1. Sc2WOs4IrB2 [P4/mbm, #127], plane: (0 0 1), along: 1 0 0: DFT-PBEsol ideal shear strength (ISS) 25.7 GPa, shear strain at maximum shear stress 20 %